Calculated properties

When Zn₃CuO₄ (space group Pm-3m, No. 221) is calculated with rVV10, the ΔE_f is -1.22 eV atom⁻¹. When Be₄Se₃S (space group Amm2, No. 38) is calculated with HSE06, the computed E_g is 3.65 eV. When Al₄NP₃ (space group Amm2, No. 38) is calculated with HSE06, the computed E_g is 0.47 eV. We ran MS-B86bl on VMn₂ (space group C2/m, No. 12) (remark: doubtful) and found that its near-Fermi-level density of states (DOS, window half-width ≈ 0.2 eV) is 0.668 states/eV per atom, its electron spin polarization in an energy window around E_F is -24.57 % and its maximum spin magnetic moment on a single atom is 3.318 μB.